First-principles data

At the PBEsol level, tetragonal MnPd3Zn4 [P4/mmm, #123] (biaxially strained by +2% in the (001) plane) shows a volume of 14 Å³ per atom. According to r2SCAN, tetragonal NbO6TaV [P42nm, #102] (ferromagnetic) has a largest spin moment on one atom of 2.337 μB. At the HSE06 level, orthorhombic AlGa4InN6 [Cmmm, #65] (-0.8% [001] uniaxial strain) shows a lowest optical phonon at the zone centre (negative if imaginary) of 114.1 cm⁻¹. At the SevenNet-l3i5+D3(BJ) (machine-learned potential) level, rhombohedral CCl6Ga4O [R3m, #160] shows a lowest optical phonon at the zone centre (negative if imaginary) of -74.07 cm⁻¹. At the PBEsol level, orthorhombic AgCuO4Pd [Imma, #74] shows a density of states within about 0.4 eV of the Fermi level of 0.475 states/eV per atom. At the PBEsol level, MnAu3Mg [P21/m] (remark: without LO-TO splitting) shows a highest zone-center phonon frequency of 261 cm⁻¹. According to LDA, tetragonal OPb (-1% [110] uniaxial strain) has a theoretical band gap of 1.2 eV. In the lab, unstrained OPb (litharge (α, tetragonal), P4/nmm) shows a band gap of 1.9 eV. According to PBEsol, monoclinic Ag2Bi2CsRb3 [Pm, #6] has a bulk modulus of 15 GPa. At the PBEsol level, MgLa2ZrO6 [R-3] (+1.5% biaxial strain in the (0001) plane) shows a volume of 13 Å³ per atom. According to r2SCAN, tetragonal CoPt5Zn4 [P4/mmm, #123] (biaxially strained by +1% in the (001) plane) has a strain normal to the (001) plane of -1.262 %. At the PET-OMat-S (machine-learned potential) level, tetragonal Ag2Pt5V [I4/mmm, #139] shows a shear modulus (Hill average) of 60.49 GPa, a Young's modulus (Hill average) of 163.2 GPa, an elastic constant C11 of 245.6 GPa, an elastic constant C12 of 152.3 GPa, an elastic constant C13 of 151.9 GPa and an elastic constant C33 of 220.8 GPa. According to r2SCAN, tetragonal AgPdTi8Zn2 [I4/mmm, #139] (+0.5% [001] uniaxial strain) has a lattice constant a of 4.224 Å, a lattice constant c of 21.93 Å, a density of 6.180 g/cm³, a mean distance to the nearest neighbour of 2.777 Å, a shortest distance from Ag to its first shell of neighbours of 2.831 Å and a longest distance from Ag to its first shell of neighbours of 2.987 Å. At the r²SCAN+D3(BJ) level, monoclinic C6Cl4S4 [P21/c, #14] shows a mean distance from the Cl site to its first shell of neighbours of 1.699 Å. According to r²SCAN+rVV10, triclinic F12P2Pd [P-1, #2] (fixed PdAs2F12 cell) has a mean distance to the nearest neighbour of 1.653 Å and a mean distance from the P site to its 6 nearest neighbours of 1.640 Å. According to PBEsol, Ru2CoPt4Cu [P4/mmm] (-1.5% biaxial strain in the (001) plane) has a volume of 14 Å³ per atom. At the SevenNet-l3i5 (machine-learned potential) level, WTi5ZrN7 [R3m] shows a shear modulus (Hill average) of 84.86 GPa, a Young's modulus (Hill average) of 230.3 GPa, an elastic constant C11 of 371.3 GPa, an elastic constant C12 of 179.3 GPa, an elastic constant C13 of 230.4 GPa and an elastic constant C33 of 403.4 GPa.